Computed values

| crystal | symmetry | case | theory | remark | result |
|---|---|---|---|---|---|
| orthorhombic Al3GaPAsSb2 | #38 | - | HSE06 | - | calculated lowest direct bandgap 1.007 eV |
| monoclinic V4Ni | #12 | +1.5% equibiaxial strain in (001) | r²SCAN | - | mean atomic volume 12.8 A^3/atom |
| tetragonal Ag4TiTe4 | #121 | - | BLYP | - | lowest zone-center optical phonon frequency (negative if imaginary) 23.06 cm-1 |
| orthorhombic Cd2OSe | #62 | - | PBE0-1/3 | - | calculated energy gap 1.58 eV |
| trigonal WMo2Se2Te4 | #156 | +1% equibiaxial strain in (0001) | LDA | - | mean atomic volume 23.5 A^3/atom |
| Ga3AlPSb3 | Cm | +2% biaxial strain in the (010) plane | r²SCAN | without LO-TO splitting | highest optical phonon frequency at Γ 364 cm-1 |
| tetragonal ScZrTi2Sb2 | #107 | - | MACE-MPA-0 (machine-learned potential) | - | lowest zone-center optical phonon frequency (negative if imaginary) 82.54 cm-1 |
| tetragonal PdAgSn4 | #123 | - | r²SCAN+SOC | - | mean atomic volume 24.0 A^3/atom |
| trigonal TiNbGaC | #164 | - | PET-OMat-S (machine-learned potential) | without LO-TO splitting | highest optical phonon frequency at Γ 639 cm-1 |
| trigonal Sn4ZrS4Se6 | #156 | - | LDA | doubtful: it includes the strain energy of another functional's geometry | E_f -0.61 eV per atom |
| monoclinic ordered PbSi0.5Ge1.5 | #8 | under 4 GPa pressure | r²SCAN | - | DOS within ~0.2 eV of EF 0.058 states/eV per atom |
| tetragonal Be2ZnHgS4 | #111 | +0.5% equibiaxial strain in (001) | GGA-PBEsol | without LO-TO splitting | highest optical phonon frequency at Γ 534 cm-1 |
| monoclinic Ca4Mg2SSe5 | #12 | - | GW (G0W0@HSE06) | - | calculated energy gap 4.13 eV |
| trigonal YAlN2 | #156 | - | LDA | doubtful: it includes the strain energy of another functional's geometry | E_f -1.50 eV per atom |
| TiPd5P | P4/mmm | - | GGA-PBEsol | - | lowest zone-center optical phonon frequency (negative if imaginary) 100.4 cm-1 |
| rhombohedral BaLaScHfO6 | #146 | - | GGA-PBEsol | doubtful: the cell and its end members may not have kept one structure | ΔE_mix vs. R3 BaLa2HfO6 and R3 BaSc2HfO6 -10.45 meV per atom |